Computed values

At the PBE level, the (010) surface of MnNiP (Pnma) (5.2 Å film) shows a total magnetic moment per atom of 1.1 μB per atom. At the LDA level, triclinic Cd6S5Se (P1) shows an electron band mass of 0.09 m0. At the PBEsol level, the rhombohedral nickel monoaluminide(11-20) surface (R-3m) (thickness t = 6.8 Å) shows an average nearest-neighbor distance ⟨dNN⟩ of 2.431 Å, a film thickness (nucleus to nucleus) of 5.571 Å and a minimum nearest-neighbour distance of 2.347 Å. At the LDA level, CdMg3Zn2Se6 (P3m1) shows a B0 of 57 GPa. At the r2SCAN level, monoclinic IrSi2Ti (P21/m) shows a formation energy per atom of -0.6 eV atom⁻¹. According to MACE-MPA-0 (machine-learned potential), SnGe2Si2 (Cm) has a formation energy per atom of 0.1 eV atom⁻¹. At the PBE+D3(BJ) level, rhombohedral SbScSe2Te (R3m) shows a c33 of 68.67 GPa, a c44 of 27.18 GPa and a VRH Poisson's ratio of 0.240. According to PBE, a Pt_Ti (q = 0) center in cubic PtTi3 (Pm-3n) (32-atom supercell, Ti-rich conditions) has a formation energy E_f of 1.2 eV. According to PET-OMAD-S+D3(BJ) (machine-learned potential), monoclinic Ge2I4La3Y (Pm) has a B0 of 28 GPa. According to r2SCAN+D3(BJ)-ATM, a Nb_Ta center in trigonal SSe3TaW (P3m1) (sublattice concentration 1/4) (remark: doubtful: it includes the strain energy of another functional's geometry) has a substitution energy E_sub of -0.1 eV. According to PBE, the (10-10) surface of wurtzite InP (P63mc) (14.3 Å film) has an electron affinity χ of 4.0 eV. Measurements on InP (F-43m) find an electron affinity of 4.35 eV. At the r2SCAN+rVV10 level, a (001)-oriented surface of ferrite (elemental iron) (thickness t = 15.6 Å) shows a total magnetic moment per atom of 2.7 μB per atom. At the PBE level, a neutral Zn vacancy (site 5 of 5) in MgZn5O6 (Cm) (36-atom cell) shows a net magnetic moment of the simulation cell (spin only) of 1.973 Bohr magnetons and a maximum local spin moment of 0.250 Bohr magnetons. At the PBE level, orthorhombic Ca3CdMgO5 (Imm2) (remark: doubtful: it includes the strain energy of another functional's geometry) shows a mixing energy relative to Mg4CdO5 and Ca4CdO5 in the Immm structure of 38.62 meV/atom. At the r2SCAN+rVV10 level, monoclinic S4SnV (C2/m) shows a total magnetic moment per atom of 0.2 μB per atom. At the PBE level, the (101) surface of SrFe2As2 (I4/mmm) (7.5 Å film) (remark: doubtful) shows a surface energy σ of 1.2 J/m2. At the rVV10 level, a H_i (q = 0) center in monoclinic PdSSe (P21/c) (24-atom host supercell) shows a max. displacement of host atoms of 0.180 Å. According to SCAN, rhombohedral O6SiSnZn2 (R3) has an electron band mass of 0.27 m0. According to r2SCAN, a P_O center (next to 3 Cd and 1 Sn) in inverse spinel dicadmium stannate (Imma) (sublattice concentration 1/16) (remark: doubtful) has a net magnetic moment of the simulation cell (spin only) of 0.223 Bohr magnetons and a maximum local spin moment of 0.071 Bohr magnetons. According to PBEsol, a Mg_Si center in cubic CGe3Si4 (P-43m) (sublattice concentration 1/16) (remark: doubtful: it includes the strain energy of another functional's geometry) has a substitution energy E_sub of 0.2 eV. According to PBEsol, the scheelite hafnium germanate(001) surface (thickness t = 10.4 Å) has an average nearest-neighbor distance ⟨dNN⟩ of 1.832 Å, a film thickness (nucleus to nucleus) of 9.618 Å and a minimum nearest-neighbour distance of 1.778 Å. According to rev-vdW-DF2, Ga substituting for Ge in GeSb2Se2Te2 (R3m) (1 in 4) has an a-axis lattice constant of 4.159 Å, a unit cell dimension c of 39.81 Å, an average distance from the dopant site to its 6 nearest neighbors of 2.972 Å and an atomic volume change ΔΩ/Ω0 of -0.330 %. At the r2SCAN+D3(BJ) level, Al2B2PN3 (Fmm2) (remark: doubtful: the cell and its end members may not have kept one structure) shows a mixing energy relative to AlBN2 and AlBP2 in the P-4m2 structure of 293.8 meV/atom. At the PBEsol level, a Mg_Ag center in trigonal Ag2O4SnZn (P-3m1) (12.5% Mg-doped) (remark: doubtful: the average over energy may be far from the value at the Fermi level itself, and can even change the other way) shows a density of states within about 0.4 eV of the Fermi energy of 0.358 states/eV per atom.